Calculated properties

r2SCAN+rVV10 run on Ra₄CoO₆ (R3̄c, rhombohedral), (112̄0) surface plane, no spin finished: vacuum work function = 2.44 eV
r2SCAN run on Y₃BiTe₂ (Immm, orthorhombic) finished: heat of formation = -1.41 eV/atom
r2SCAN run on Tc₃Pd (P6₃/mmc, hexagonal) finished: mass density = 11.64 g/cm³, ΔE vs. competing phases = -47 meV atom⁻¹, cohesive energy Ec = 5.81 eV/atom, density of states at the Fermi level = 0.39 per eV per atom
r2SCAN run on Eu₃Ag₂ (P4/mbm, tetragonal) finished: rigidity modulus = 11 GPa, Young's modulus (Y) = 29 GPa